Q: What does r2SCAN+U give for orthorhombic ZnCrRhO4 (Imma, no. 74)?
A: The antiferromagnetic ordering temperature is 12 K, the magnetic transition temperature (MFA) is 52 K and the Weiss temperature is -47 K.

Task: estimate the DFT-r2SCAN result for triclinic Ag2PdIrF8 (P-1, no. 2).
Answer: antiferromagnetic ordering temperature 3.6 K, magnetic transition temperature (MFA) 6.0 K, Weiss temperature -0.43 K, magnon energy bandwidth 4.5 meV, maximum magnon propagation speed 1.8 km s⁻¹ and magnon velocity (minimum) 0.40 km s⁻¹

Task: estimate the r2SCAN+U result for triclinic MgCoO3 (P-1, no. 2).
Answer: antiferromagnetic ordering temperature 21 K, magnetic transition temperature (MFA) 35 K, Weiss temperature -31 K, magnon energy bandwidth 20 meV, maximum magnon propagation speed 7.3 km s⁻¹ and magnon velocity (minimum) 2.6 km s⁻¹

Task: estimate the DFT-r2SCAN result for monoclinic TlPt(SO4)2 (C2/m, no. 12).
Answer: antiferromagnetic ordering temperature 9.2 K, magnetic transition temperature (MFA) 27 K, Weiss temperature -37 K, magnon energy bandwidth 16 meV and maximum magnon propagation speed 11 km s⁻¹